First-principles data

According to DFT-r2SCAN, AgPtF5 (C2/c) has a number of electrons in occupied 4d states per Ag atom of 9.8, a VBM-referenced center of mass of the occupied Ag 4d partial DOS of -0.90 eV, a number of electrons in occupied 5d states per Pt atom of 7.4, a VBM-referenced center of mass of the occupied Pt 5d partial DOS of -3.89 eV, a number of electrons in occupied 2p states per F atom of 5.6 and a VBM-referenced center of mass of the occupied F 2p partial DOS of -4.37 eV. According to DFT-r2SCAN, Li5ReO5 (C2/m) has a number of electrons in occupied 5d states per Re atom of 4.4, a VBM-referenced center of mass of the occupied Re 5d partial DOS of -5.06 eV, a number of electrons in occupied 2p states per O atom of 5.2 and a VBM-referenced center of mass of the occupied O 2p partial DOS of -4.63 eV.